Task: estimate the GLLB-SC result for AlBa3F5Sn (space group R3m).
Answer: calculated band gap in GLLB-SC 1.63 eV